Q: What does DFT-HSE06 give for AuTlH$_2$Cl$_8$ (P$\bar{1}$, triclinic)?
A: The calculated band gap is 2.9 eV.

Q: What does DFT-HSE06 give for Gd$_2$GeWO$_8$ (I$\bar{4}$, tetragonal)?
A: The calculated band gap is 4.6 eV.

Q: What does DFT-r2SCAN give for AuNiS$_2$ (R$\bar{3}$m, rhombohedral)?
A: The volume is 18 Å³ per atom.

Task: estimate the DFT-r2SCAN result for Zn$_3$NiCa$_3$ (C2/m, monoclinic).
Answer: electrons per atom (filled shells, Ni 3d) 9.2, band centre from the Fermi level (filled shells, Ni 3d) -1.55 eV, electrons per atom (filled shells, Zn 3d) 10 and band centre from the Fermi level (filled shells, Zn 3d) -7.31 eV

Task: estimate the DFT-r2SCAN result for BaIr6Al12 (R-3m) (remark: metallic, and in good metals electrons carry most of the heat).
Answer: bulk over shear modulus 2.01, longitudinal sound speed 5.01 km/s, transverse sound speed 2.74 km/s, mean sound speed 3.06 km/s, Debye temperature 353 K and minimum lattice thermal conductivity 0.88 W/(m K)

Q: What does DFT-r2SCAN give for InPd$_4$Sb (Pnma, orthorhombic)?
A: The states at the Fermi level is 0.25 per eV per atom.

Task: estimate the r²SCAN with spin–orbit coupling result for PtS$_6$Br$_2$ (P$\bar{1}$, triclinic).
Answer: r2SCAN gap with the coupling 1.54 eV

Q: What does DFT-r2SCAN give for WYN$_3$ (P2$_1$/m, monoclinic)?
A: The elastic constant (C44) is 88.6 GPa, the elastic constant (C55) is 19.5 GPa, the elastic constant (C66) is 42.7 GPa, the elastic constant (C15) is -0.7 GPa, the elastic constant (C25) is 30.9 GPa and the elastic constant (C35) is 13.2 GPa.

Q: What does DFT-HSE06 give for Ba$_2$NF (R$\bar{3}$m, rhombohedral)?
A: The calculated band gap is 1.9 eV.

Q: What does DFT-HSE06 give for C16H14N2O4 (P-1)?
A: The calculated least direct gap is 3.53 eV and the calculated band gap with spin-orbit coupling is 3.53 eV.

Task: estimate the DFT-r2SCAN result for W$_2$YCsO$_8$ (P$\bar{3}$m1, trigonal).
Answer: formation energy -2.7 eV per atom

Q: What does r²SCAN shifted to the HSE06 gap give for BaTlKF$_6$ (P$\bar{3}$1c, trigonal)?
A: The onset of direct absorption at 1 per μm is 6.16 eV, the calculated onset above band gap is 0.40 eV, the onset of direct absorption at 10 per μm is 6.66 eV, the direct absorption at 589 nm is 0.00 per μm and the efficiency of an ideal solar cell 0.5 μm thick by direct absorption is 0.0 %.

Task: estimate the r²SCAN shifted to the HSE06 gap result for Ba$_3$O$_5$C (I4/mcm, tetragonal).
Answer: onset of direct absorption at 1 per μm 5.61 eV, calculated onset above band gap 0.35 eV, onset of direct absorption at 10 per μm 6.02 eV, direct absorption at 589 nm 0.00 per μm and efficiency of an ideal solar cell 0.5 μm thick by direct absorption 0.0 %

Task: estimate the r²SCAN+rVV10 result for InCaKSe$_3$ (Cmcm, orthorhombic).
Answer: nearest neighbours (In–Se) 2.53 Å, nearest neighbours (Ca–Se) 2.97 Å and nearest neighbours (K–Se) 3.34 Å

Q: What does r²SCAN+U give for CaMnP2O7 (P21/c)?
A: The calculated least direct gap is 4.69 eV.

Q: What does r²SCAN+rVV10 give for K5AmTaP4 (Cc)?
A: The energy above hull is 28 meV/atom, the cohesive energy is 3.43 eV/atom, the density is 3.76 g/cm³ and the formation energy with spin-orbit coupling is -0.711 eV/atom.

Q: What does r²SCAN+U+rVV10 give for Li2FeI4 (P-42m)?
A: The volume is 34 Å³ per atom.

Q: What does r²SCAN shifted to the HSE06 gap give for Ga3O3N (R-3m)?
A: The refractive index at long wavelengths is 2.01, the electronic permittivity is 4.05, the refractive index at 589 nm is 2.05, the birefringence at long wavelengths is 0.033, the birefringence at 589 nm is 0.036 and the Abbe number is 37.

Q: What does DFT-r2SCAN give for Mo2Ni3P (P63/mmc)?
A: The shear modulus is 140 GPa, the Young's modulus is 358 GPa, the Poisson ratio is 0.28, the density is 9.34 g/cm³, the hydrostatic bulk modulus is 272 GPa and the universal anisotropy index is 0.05.
Experiment gives Mo2Ni3P (P63/mmc) a density of 9.15 g/cm³ (MgZn2 type, X-ray density, X-ray diffraction).

Task: estimate the DFT-r2SCAN result for Ga$_5$CoLu (P4/mmm, tetragonal).
Answer: colour CIELAB (L*) 78, colour CIELAB (a*) 1, colour CIELAB (b*) -8 and colour CIELAB (C*) 8

Q: What does r²SCAN+U give for CsFePuCl6 (C2)?
A: The calculated least direct gap is 2.01 eV and the calculated band gap with spin-orbit coupling is 1.86 eV.

Q: What does DFT-r2SCAN give for TiNaSe$_2$ (R$\bar{3}$m, rhombohedral)?
A: The interband ε2 (0.5 eV) is 22, the interband ε2 (0.75 eV) is 7.4, the interband ε2 (1 eV) is 1.9, the interband ε2 (1.25 eV) is 0.98, the interband ε2 (1.5 eV) is 0.65 and the interband ε2 (2 eV) is 0.83.

Q: What does r²SCAN+rVV10 give for Tl2HgNpI6 (R3)?
A: The energy above hull is 123 meV/atom, the cohesive energy is 2.70 eV/atom, the density is 5.73 g/cm³ and the formation energy with spin-orbit coupling is -0.739 eV/atom.

Task: estimate the DFT-r2SCAN result for Al$_2$Pt$_4$PdY (I4/mmm, tetragonal).
Answer: nearest neighbours (Pt–Al) 2.57 Å and nearest neighbours (Y–Pd) 2.89 Å